HSE06+D3 run on orthorhombic ordered In0.5Ga0.5Se (Pmma, orthorhombic), two-dimensional structure, 2-layer slab finished: conduction-band effective mass = 0.16 m₀
HSE run on orthorhombic In2GaP3 (Pmn21, orthorhombic), germanium-for-gallium substitution (GeGa), 1 out of 4 (remark: doubtful: it includes the strain energy of another functional's geometry) finished: energy of substitution = 1.78 eV
r²SCAN run on tetragonal Mg2Pd3Zn (P4/mmm, tetragonal), (110) surface, 4.2-Å-thick slab finished: near-Fermi-level density of states (DOS, window half-width ≈ 0.2 eV) = 0.359 states/eV per atom
r²SCAN run on Mo3S4 (R-3), Br substituting for S (3-fold site), 1 in 16 finished: energy of substitution = -0.20 eV
MS0 run on orthorhombic Sc4Sb3Se (Cmmm, orthorhombic), neutral interstitial hydrogen (H_i), 32-atom simulation cell finished: near-Fermi-level density of states (DOS, window half-width ≈ 0.4 eV) = 0.275 states/eV per atom
AM05 run on orthorhombic BeZn7Te8 (Amm2, orthorhombic), gallium-for-zinc substitution (GaZn) (site 2 of 4), 1 out of 14 (remark: doubtful: it includes the strain energy of another functional's geometry) finished: energy of substitution = 0.96 eV
HSE run on CrAl3, (0001) film, about 9 Å thick, with Ga for the outermost Al finished: near-Fermi-level density of states (DOS, window half-width ≈ 0.2 eV) = 0.287 states/eV per atom, electron spin polarization in an energy window around E_F = -30.93 %, largest local magnetic moment (spin contribution) = 3.568 μB
r²SCAN run on tetragonal HfRh6Sb (P4/mmm, tetragonal), neutral antimony-site vacancy (VSb), 32-atom supercell, referenced to the pure elements finished: formation enthalpy = 3.60 eV